Calculated properties

According to r²SCAN, Cs4BaBr6 (R-3c, No. 167) (+3.6% uniaxial strain along [11-20], other dimensions held) has a mean electron effective mass of 0.40 m_e. At the WC level, CsPbBr2Cl (P4/mmm) (+1.6% biaxial strain in the (100) plane) shows a mean electron effective mass of 0.21 m_e. According to GGA-PBEsol, GeSi2O6 (C2, No. 5) has a mean electron effective mass of 0.53 m_e. At the PBE+D3(BJ) level, InBNAs (P-6m2, No. 187) shows a mean electron effective mass of 0.19 m_e. According to GGA-PBEsol, PbSnO3 (lead metastannate) (Pca21, No. 29) has a mean electron effective mass of 0.58 m_e. At the PBE+D3(BJ) level, BaCa3O4 (C2/m, No. 12) (remark: doubtful) shows a mean electron effective mass of 0.55 m_e. At the SCAN level, ferroelectric orthorhombic hafnium(IV) oxide (-1.6% uniaxial strain along [010]) (remark: doubtful) shows a mean electron effective mass of 1.70 m_e. According to GGA-PBEsol, AlCu2InO4 (P-3m1, No. 164) has a mean electron effective mass of 0.50 m_e. According to LDA, Sc7InN8 (C2/m) (+2.25% uniaxial strain along [010], other dimensions held) has a mean electron effective mass of 0.28 m_e. At the GGA-PBEsol level, NaNbO3 (Amm2) (-2% uniaxial strain along [010]) shows a mean electron effective mass of 0.48 m_e. At the GGA-PBEsol level, YAlN2 (P3m1) shows a mean electron effective mass of 0.25 m_e. According to LDA, YScInN3 (Cm, No. 8) (+1.5% shear strain between [001] and [010]) has a mean electron effective mass of 0.35 m_e.